When a free-standing HfO2 slab (parent phase: polar orthorhombic Pca21, orientation: (011), cation layers: 4) (c-axis polarization, 37 Å² cell, 3 H2O added to each surface, 1 H⁺ relocated from the positively poled to the negatively poled surface) is calculated with r²SCAN on r²SCAN+rVV10 geometries (remark: not checked against measurements; the bare film is only metastable), the H2O adsorption energy per cell relative to the bare film (negative = favorable) is -9.450 eV. We ran LDA on r²SCAN+rVV10 geometries on a vacuum-separated Hf0.5Zr0.5O2 (101) slab containing 8 cation planes and constructed from the nonpolar orthorhombic structure (space group Pbcn) (indexing cell: 4.9 × 5.7 × 5.2 Å, cation order: alternating Hf/Zr planes, H2O coverage: 3 per 41 Å² cell on each face) (remark: the same calculation in r2SCAN+rVV10 missed its lab check; the bare film is only metastable) and found that its adsorption energy per H2O relative to the bare film (negative if favorable) is -1.682 eV.